Calculated properties

Crystal, Space group, System, Functional, Result
InGa3Se2S2, "P3m1, no. 156", "(0001)-plane biaxial strain: -2.25%, cell clamped out of plane", PBE+D3(BJ), mean distance to the nearest neighbour 2.440 Å; shortest distance from Ga to its first shell of neighbours 2.370 Å; longest distance from Ga to its first shell of neighbours 2.605 Å
ordered Mg0.2Zn0.8O, "R3m, no. 160", "(0001)-plane biaxial strain: +1%, cell clamped out of plane", PBEsol, mean distance to the nearest neighbour 1.980 Å; shortest distance from Zn to its first shell of neighbours 1.978 Å; longest distance from Zn to its first shell of neighbours 1.991 Å
CrSBr, -, "two-dimensional (2D) nanosheet, ΔL/L0 = +2.4% along the in-plane direction orthogonal to a shortest lattice vector, other dimensions clamped", r²SCAN, mean distance to the nearest neighbour 2.429 Å; height between the outermost atoms 5.574 Å; shortest distance from Cr to its first shell of neighbours 2.387 Å; longest distance from Cr to its first shell of neighbours 2.511 Å
VWMoSi6, "Fmm2, no. 42", strained +2.25% in shear between [100] and [010], PBE, mean distance to the nearest neighbour 2.583 Å; shortest distance from Mo to its first shell of neighbours 2.584 Å; longest distance from Mo to its first shell of neighbours 2.634 Å
MoSeTe, "P-6m2, no. 187", strained +3% in shear between [11-20] and [0001], rVV10, mean distance to the nearest neighbour 2.668 Å; shortest distance from Mo to its first shell of neighbours 2.595 Å; longest distance from Mo to its first shell of neighbours 2.746 Å
ordered Cd0.25Zn0.75S, "P3m1, no. 156", strained +6.75% in shear between [0001] and [11-20], PBE, mean distance to the nearest neighbour 2.376 Å; shortest distance from Zn to its first shell of neighbours 2.352 Å; longest distance from Zn to its first shell of neighbours 2.406 Å
AlVS4, "P-6m2, no. 187", keeping the CrVS4 lattice, PBE+D3(BJ), mean distance to the nearest neighbour 2.342 Å; mean distance from the Al site to its 6 nearest neighbours 2.366 Å
Zr4Ni4GeSi3, "Pm, no. 6", keeping the Ti4Ni4GeSi3 lattice, PBEsol, mean distance to the nearest neighbour 2.373 Å; mean distance from the Zr site to its first shell of neighbours 2.756 Å
MoReS4, Pm, "+3% biaxial strain in the (001) plane, other dimensions held", PBE+D3(BJ), mean distance to the nearest neighbour 2.393 Å; shortest distance from Mo to its first shell of neighbours 2.404 Å; longest distance from Mo to its first shell of neighbours 2.462 Å
Cd3SiGe2N6, "C2/m, no. 12", keeping the Zn3SiGe2N6 lattice, r²SCAN, mean distance to the nearest neighbour 1.994 Å; mean distance from the Cd site to its 6 nearest neighbours 2.276 Å
CdI2, -, two-dimensional (2D) nanosheet, PBEsol, mean distance to the nearest neighbour 2.976 Å; height between the outermost atoms 3.411 Å; lattice constant a 4.225 Å; mean distance from the Cd site to its 6 nearest neighbours 2.976 Å
Al2InGaO6, "R3, no. 146", keeping the Sc2InGaO6 lattice, PBEsol, mean distance to the nearest neighbour 1.996 Å; mean distance from the Al site to its 6 nearest neighbours 2.043 Å
ordered Hf0.6Zr0.4S2, -, "two-dimensional (2D) nanosheet, εxx = +1.5%, other strain components zero, x ∥ shortest lattice vector", r²SCAN, mean distance to the nearest neighbour 2.548 Å; height between the outermost atoms 2.867 Å; shortest distance from Hf to its first shell of neighbours 2.537 Å; longest distance from Hf to its first shell of neighbours 2.556 Å
rhombohedral GeSb2Te4, -, keeping the SnSb2Te4 lattice, rev-vdW-DF2, mean distance to the nearest neighbour 3.038 Å; mean distance from the Ge site to its 6 nearest neighbours 3.034 Å
ordered GaP0.25As0.75, "P3m1, no. 156", keeping the In4PAs3 lattice, PBE, mean distance to the nearest neighbour 2.632 Å; mean distance from the Ga site to its 4 nearest neighbours 2.656 Å
BaSnTe2, "R-3m, no. 166", keeping the BaHgTe2 lattice, PBEsol, mean distance to the nearest neighbour 3.213 Å; mean distance from the Sn site to its 6 nearest neighbours 3.162 Å
Hf3Ru3BiAs2, P3, "+4.5% biaxial strain in the (0001) plane, other dimensions held", PBEsol, mean distance to the nearest neighbour 2.669 Å; shortest distance from As to its first shell of neighbours 2.569 Å; longest distance from As to its first shell of neighbours 2.778 Å
ScInO3, "R3c, no. 161", "(0001)-plane biaxial strain: +2.4%, cell clamped out of plane", PBEsol, mean distance to the nearest neighbour 2.113 Å; shortest distance from Sc to its first shell of neighbours 2.100 Å; longest distance from Sc to its first shell of neighbours 2.218 Å
CsSrBr3, "Pnma, no. 62", "under uniaxial strain of -2.25% in the [010] direction, other dimensions fixed", PBEsol, mean distance to the nearest neighbour 3.089 Å; shortest distance from Br to its first shell of neighbours 2.952 Å; longest distance from Br to its first shell of neighbours 3.009 Å
Ca2NI, R-3m, "-3% uniaxial strain along [11-20], other dimensions held", PBEsol, mean distance to the nearest neighbour 2.625 Å; shortest distance from Ca to its first shell of neighbours 2.429 Å; longest distance from Ca to its first shell of neighbours 2.487 Å
SrLu2SnO6, "R32, no. 155", keeping the SrSc2SnO6 lattice, PBE, mean distance to the nearest neighbour 2.054 Å; mean distance from the Lu site to its 6 nearest neighbours 2.150 Å
NbMoS4, -, two-dimensional (2D) nanosheet, PBEsol, mean distance to the nearest neighbour 2.410 Å; height between the outermost atoms 3.114 Å; lattice constant a 3.236 Å; lattice constant b 5.613 Å; mean distance from the Mo site to its 6 nearest neighbours 2.406 Å
Co5Pd3SiGe3, "P3m1, no. 156", keeping the Co5Ni3SiGe3 lattice, PBEsol, mean distance to the nearest neighbour 2.312 Å; mean distance from the Pd site to its first shell of neighbours 2.583 Å
Ti3NbC4, "P-43m, no. 215", "under uniaxial strain of +2% in the [110] direction, other dimensions fixed", LDA, mean distance to the nearest neighbour 2.033 Å; shortest distance from Ti to its first shell of neighbours 2.032 Å; longest distance from Ti to its first shell of neighbours 2.040 Å